GaCr5Se8 (space group C2/m); r2SCAN shifted to the HSE06 gap; refractive index at long wavelengths: 3.56; electronic permittivity: 12.7; refractive index at 589 nm: 3.53; birefringence at long wavelengths: 0.232; birefringence at 589 nm: 0.799; onset of direct absorption at 1 per μm: 1.11 eV
C10H8N2 (space group P21/c); r2SCAN+rVV10 shifted to the HSE06 gap; onset of direct absorption at 1 per μm: 4.03 eV; theoretical onset above band gap: 0.00 eV; onset of direct absorption at 10 per μm: 4.11 eV; direct absorption at 589 nm: 0.00 per μm; efficiency of an ideal solar cell 0.5 μm thick by direct absorption: 0.0 %
Mg5Ir3 (space group Cmmm, no. 65); DFT-r2SCAN; plasma frequency: 4.50 eV; rms Fermi velocity: 6.77 ×10⁵ m/s; resistivity times mean free path: 17.6 ×10⁻¹⁶ Ω m²; lowest plasma frequency: 3.13 eV; highest plasma frequency: 5.08 eV; resistivity times mean free path along best axis: 13.6 ×10⁻¹⁶ Ω m²
C12H14CdCl4N2 (space group P21/c, no. 14); r2SCAN+rVV10 shifted to the HSE06 gap; refractive index at 589 nm (along b): 1.75; refractive index at 589 nm (nearly perpendicular to the ab plane): 1.78; refractive index at 589 nm (at 10° from a): 2.03
MgAl2O4 (space group P3m1, no. 156); DFT-r2SCAN; electron mass (in the ab plane): 0.41 m_e; electron mass (along c): 0.45 m_e
CsCuH2 (space group R-3m); DFT-r2SCAN; volume: 18 Å³/atom
NaCu2UBr8 (space group P-1, no. 2); r2SCAN+U; nearest neighbours (Cu–Br): 2.38 Å; nearest neighbours (U–Br): 2.73 Å; nearest neighbours (Na–Br): 2.90 Å
Ag2MoI4O14 (space group C2/c, no. 15); r2SCAN + spin-orbit coupling; valence spin splitting: 0.00 meV; valence spin splitting coefficient α: 0.00 eV Å; conduction spin splitting: 0.00 meV; conduction spin splitting coefficient α: 0.00 eV Å
La2AgCuO2Te2 (space group P-4m2, no. 115); DFT-r2SCAN; electron density of states mass: 4.3 m_e; effective density of conduction states at 300 K: 2.3e+20 per cm³; distance to the next conduction band: 0.04 eV; hole mass: 0.55 m_e; hole density of states mass: 1.7 m_e; effective density of valence states at 300 K: 5.4e+19 per cm³
MnSc2O4 (space group Fd-3m); DFT-HSE06; theoretical least direct gap: 4.61 eV
CuScOS (space group R-3m); r2SCAN shifted to the HSE06 gap; theoretical onset above band gap: 0.53 eV; onset of direct absorption at 10 per μm: 2.99 eV; direct absorption at 589 nm: 0.00 per μm; efficiency of an ideal solar cell 0.5 μm thick by direct absorption: 6.0 %
YMgZn3 (space group Cmcm, no. 63); DFT-r2SCAN; elastic constant (C11): 79.1 GPa; elastic constant (C12): 40.4 GPa; elastic constant (C13): 45.6 GPa; elastic constant (C22): 150 GPa; elastic constant (C23): 29.1 GPa; elastic constant (C33): 146 GPa